PBEsol predicts that Al5P2Sb3(11-20) surface (R3m, no. 160) (8.3 Å film) has an ionization potential of 5.11 eV.
r2SCAN predicts that discandium carbide(10-10) surface (P-3m1, no. 164) (14.2 Å film) has a density of states within about 0.2 eV of the Fermi level of 0.853 states/eV per atom.
HISS gives the (100) surface of Co3Pd (I4/mmm) (7.2 Å film) (remark: doubtful: it includes the strain energy of another functional's geometry) a surface energy of 1.19 J/m².
r2SCAN+D3(BJ) predicts that Pd substituting for Cu in CuSiO3 (Pmma) (1 in 6) (remark: not the ground state) has a lattice constant a of 8.611 Å, a lattice constant b of 2.844 Å, a lattice constant c of 4.698 Å, a mean distance from the doped site to its 4 nearest neighbours of 1.994 Å and a change in volume per atom of 2.209 %.